formula, symmetry, method, result
NaRhTiO4, Cmc21, HSE06, calculated least direct gap 3.06 eV
potassium calcium chloride, "R-3, no. 148", GW (G₀W₀@r2SCAN), calculated band gap 8.83 eV